First-principles data

With DFT-LDA, we obtain for C₄H₅ClN₂O₄ in P2₁/c (remark: doubtful: the result may have an error that comes from the set-up or the analysis) an average electron effective mass of 5.37 m0.
With mBEEF, we obtain for the Fe-Co-Ni compound Fe₃Co₂Ni₇ in C2 (-2% equibiaxial strain in (001)) a mean density of states in a window of roughly ±0.4 eV centred on E_F of 0.512 states/eV per atom, a spin polarization near the Fermi level of -47.84 % and a maximum atom-resolved spin moment of 3.024 μB.
With DFT (PBEsol), we obtain for the Mn-Li-Ga compound Mn₂Li₅Ga in Pbam a lowest optical-branch frequency at the BZ center (negative for an imaginary mode) of 19.77 cm^-1.
Calculations on the Mn-Ag-Ga compound MnAgGa₂ in P4/mmm with DFT (PBEsol) yield a mean density of states in a window of roughly ±0.2 eV centred on E_F of 0.419 states/eV per atom, a ⟨v_F⟩ of 4.325 10⁵ m/s, a spin polarization near the Fermi level of 8.30 %, a Voigt–Reuss–Hill shear modulus of 27.46 GPa, a Young's modulus (Voigt–Reuss–Hill average) of 76.36 GPa and a single-crystal elastic constant C11 of 237.5 GPa.